Calculated properties

Compound & Space group & Theory & Remark & Result \\
\hline
hexagonal K₄Na₂BiAs & P-6m2, hexagonal & r2SCAN+rVV10 & - & energy above hull 13 meV/atom; cohesive energy 1.96 eV/atom; density 2.87 g/cm³; formation energy with spin-orbit coupling -0.505 eV/atom \\
monoclinic NaLiPaSe₃ & P2₁/m, monoclinic & r2SCAN+rVV10 & - & mean electron mass 26.00 m_e \\
monoclinic Nb₆C₅ & - & DFT-r2SCAN & metallic, and in good metals electrons carry most of the heat & electronic thermal conductivity by Wiedemann Franz at 300 K 21 W/(m K); bulk over shear modulus 1.47; longitudinal sound speed 7.88 km/s; transverse sound speed 4.70 km/s; mean sound speed 5.20 km/s; Debye temperature 673 K; minimum lattice thermal conductivity 1.8 W/(m K) \\
ErCd & Pm-3m & DFT-r2SCAN & - & mean Bader charge (Er) 1.40 e; mean Bader charge (Cd) -1.40 e \\
rhombohedral Ba₄YRe₂O₁₂ & R-3m, rhombohedral & DFT-r2SCAN & - & states at Fermi level with spin-orbit coupling 0.33 per eV per atom \\
Zr3TiPd2 & P4mm & DFT-r2SCAN & - & electrons outside the atoms per formula unit 0.27 \\
monoclinic Na₂CeThTe₄ & P2/m, monoclinic & r2SCAN+rVV10 & - & energy of formation -1.43 eV/atom \\
orthorhombic NaBa₂TcN₄ & Pmmn, orthorhombic & DFT-r2SCAN & - & mean Bader charge (Na) 0.85 e; mean Bader charge (Ba) 1.45 e; mean Bader charge (Tc) 1.90 e; mean Bader charge (N) -1.41 e \\
monoclinic C₅H₅CuN₆O & P2₁/c, monoclinic & r2SCAN with spin–orbit coupling & - & valence spin splitting 0.00 meV; valence spin splitting coefficient α 0.00 eV Å; conduction spin splitting 0.00 meV; conduction spin splitting coefficient α 0.00 eV Å \\
tetragonal La₂Pt₃ZnSi₄ & P-4m2, tetragonal & DFT-r2SCAN & - & plasma frequency 4.65 eV; rms Fermi velocity 6.71 ×10⁵ m/s; resistivity times mean free path 16.0 ×10⁻¹⁶ Ω m²; lowest plasma frequency 2.53 eV; highest plasma frequency 5.40 eV; resistivity times mean free path along best axis 12.1 ×10⁻¹⁶ Ω m² \\
Ca3Ir2Zn & R-3c & DFT-r2SCAN & - & calculated band gap with spin-orbit coupling 0.00 eV \\
tetragonal La₂PdAl₁₀ & I4/mmm, tetragonal & DFT-r2SCAN & - & plasma frequency 3.32 eV; rms Fermi velocity 6.25 ×10⁵ m/s; resistivity times mean free path 30.0 ×10⁻¹⁶ Ω m²; lowest plasma frequency 2.02 eV; highest plasma frequency 3.80 eV; resistivity times mean free path along best axis 23.6 ×10⁻¹⁶ Ω m² \\